Simulation summary

Ta<sub>5</sub>NbC<sub>6</sub> in C2/m, +0.8% uniaxial strain along [100]; DFT-r2SCAN; calculated E<sub>g</sub>: 0.0 eV
Ta3AlC2 in P63/mmc, -0.75% biaxial strain in the (10-10) plane; DFT-PBEsol; near-Fermi-level density of states (DOS, window half-width ≈ 0.4 eV): 0.195 states/eV per atom; strain energy per atom: 2.390 meV per atom; average in-plane stress (σ<sub>xx</sub> + σ<sub>yy</sub>)/2 (tensile > 0): -3.825 GPa
hafnium disulphide (HfS<sub>2</sub>), 2D sheet; DFT-PBE; electron affinity χ: 5.1 eV
W<sub>2</sub>MoO<sub>9</sub> in Cmmm, -2.25% uniaxial strain along [010]; DFT-PBEsol; d<sub>max</sub> from W to its first coordination shell: 1.915 Å; average transverse strain: 0.317 %
MgPbHfTiO<sub>6</sub> in F-43m; DFT-PBEsol; electron effective mass: 0.45 m0
InAlN<sub>2</sub> in R3m; revTPSS; calculated lowest direct bandgap: 0.346 eV [experiment: Al0.5In0.5N (alloy, wurtzite, P63mc): optical gap 2.56 eV (film, sputtered on sapphire, degenerate n-type 10^20-10^21 cm-3, Burstein-Moss shifted)]
sodium metagermanate (Na<sub>2</sub>GeO<sub>3</sub>) in Cmc2<sub>1</sub>, +0.75% biaxial strain in the (001) plane; r2SCAN+D3(BJ); electron effective mass: 0.43 m0
Al<sub>2</sub>PAs in R3m; DFT-PBEsol; average volume per atom: 22 Å³ per atom
AlGa3N4 in P3m1, -1.5% uniaxial strain along [11-20]; DFT-r2SCAN; electron effective mass: 0.22 m0
WMoO6 in Pm, +2.4% biaxial strain in the (001) plane; rev-vdW-DF2; strain energy per atom: 12.08 meV per atom; average in-plane stress (σ<sub>xx</sub> + σ<sub>yy</sub>)/2 (tensile > 0): 6.152 GPa
BaSr<sub>2</sub>Hf<sub>3</sub>O<sub>9</sub> in P-3m1; DFT-PBEsol; frequency of the lowest Γ-point optical mode (negative values denote imaginary frequencies): -125.8 1/cm
TiCr<sub>3</sub>Al<sub>2</sub>C<sub>2</sub> in P3m1, +2.25% shear strain between [1-100] and [11-20]; PET-OMAD-S (machine-learned potential); strain energy per atom: 1.882 meV per atom; shear stress τ: 2.396 GPa
γ-HMnO2 in P21/c, at 8 GPa; DFT-HSE06; calculated lowest direct bandgap: 3.124 eV; maximum local spin moment: 3.735 μ_B
RhAuPb4 in I422, -0.8% uniaxial strain along [110]; DFT-PBEsol; near-Fermi-level density of states (DOS, window half-width ≈ 0.2 eV): 0.514 states/eV per atom; strain energy per atom: 0.298 meV per atom; uniaxial stress (tension positive): -0.520 GPa
Mn<sub>2</sub>BiBr in R3m; rev-vdW-DF2; average volume per atom: 22 Å³ per atom
beta-gallium monosulfide in P6<sub>3</sub>/mmc, -0.8% biaxial strain in the (0001) plane; PET-OMat-S+D3(BJ) (machine-learned potential); strain energy per atom: 1.165 meV per atom; average in-plane stress (σ<sub>xx</sub> + σ<sub>yy</sub>)/2 (tensile > 0): -1.109 GPa